Calculated properties

At the r²SCAN level, Nb2SnSiAs2 (space group P-4m2) (1 + 1 superlattice) shows a computed VBM–CBM gap of 0.00 eV.
According to PBEsol, chalcopyrite AlCuTe2 has a computed VBM–CBM gap of 1.14 eV. As measured, it has a band gap of 2.06 eV.